1. ordered Mg0.75Zn0.25O (#123): DFT (PBEsol) E − E(R-3m) -2.46 meV atom⁻¹